Calculated properties

Task: estimate the r²SCAN result for HoBi2O4Cl (space group #123) (300 K).
Answer: lattice contribution to the thermal conductivity along a within one grain of size 100 nm 6.9 W/m-K, intragrain lattice thermal conductivity along b for a grain size of 100 nm 6.9 W/m-K and c-axis κph within one 100 nm crystallite 0.85 W/m-K

Task: estimate the r²SCAN result for Cu2C3S3 (space group #2).
Answer: shortest C–C bond length 1.40 Å, nearest-neighbour C–S distance 1.75 Å and nearest-neighbour Cu–S distance 2.24 Å

Q: What does r²SCAN give for Na4Ga3Si3O12Br (space group P-43n) (at 600 K)?
A: The frequency at which the normalised accumulated lattice thermal conductivity reaches 50% is 34 cm-1 and the frequency at which the normalised accumulated lattice thermal conductivity reaches 90% is 89 cm-1.

Task: estimate the r²SCAN result for Sr3CaSn4O12 (space group #6).
Answer: electron Fröhlich coupling constant 1.79, stabilisation energy of the electron polaron 111 meV, electron polaron effective mass 0.53 m_0, hole–LO-phonon Fröhlich coupling αh 4.54, binding energy of the hole polaron 296 meV and effective mass of the hole polaron 8.0 m_0

Q: What does r²SCAN give for YAgSnS4 (space group #74)?
A: The average LO phonon energy is 34 meV.

Task: estimate the r²SCAN result for Ag3Rh(PO4)2 (space group #12) (remark: has imaginary modes).
Answer: high-frequency dielectric constant 4.57, refractive index (RI) 2.14, birefringence 0.067, reflectivity below the band gap 0.132, electronic part of the polarisability (αel) 21.6 Å³ per formula unit and maximum polar-mode LO frequency ωLO 1111 cm-1

Task: estimate the r²SCAN+U and HSE06 result for huntite-type ErFe3(BO3)4 (space group #155) (remark: signs depend on the cell's orientation).
Answer: e11 component of the piezoelectric stress tensor -0.79 C/m² and e14 component of the piezoelectric stress tensor 0.32 C/m²

Task: estimate the r²SCAN + SOC result for n-type conduction in ZnInGaTeS3 (space group #1).
Answer: max. power factor/τ (T = 300 K) 2.3 ×10¹⁰ W/(m K² s), max. power factor/τ (T = 600 K) 9.1 ×10¹⁰ W/(m K² s) and max. power factor/τ (T = 900 K) 20 ×10¹⁰ W/(m K² s)

Task: estimate the r²SCAN+rVV10 result for Rb3BAs2 (space group #15) (300 K).
Answer: a-axis lattice thermal conductivity 0.67 W/m-K, lattice thermal conductivity along the b axis 0.49 W/m-K and κph ∥ c 0.68 W/m-K

Task: estimate the r²SCAN + SOC result for delta-Y2S3 (space group #11).
Answer: intrinsic thermopower at 900 K -342 uV/K

Q: What does r²SCAN give for CdGa4As4S (space group #160)?
A: The nearest-neighbour Ga–S distance is 2.30 Å, the nearest-neighbour Ga–As distance is 2.45 Å and the nearest-neighbour Cd–S distance is 2.56 Å.

Task: estimate the r²SCAN result for LiAuS (space group #70) (300 K).
Answer: 3rd-order/2nd-order force ratio in percent for thermal displacements with classical statistics 25, percentage contribution of four-phonon processes to the scattering of heat-carrying phonons 22 and tunnelling contribution as a percentage of thermal conductivity 12